ordered In0.5Ga0.5Bi(001) surface (P-4m2), 9.5 Å thick film / DFT-LDA (remark: doubtful: the k-mesh, or the interpolation on it, may be too coarse) / work function Φ: 4.59 eV
MgZnGeO4 (I212121), neutral Ge-on-Zn antisite, 28-atom cell / DFT (PBE) / mean outward displacement of first-shell atoms from the defect site: 0.148 angstrom / largest host-atom relaxation distance: 0.337 angstrom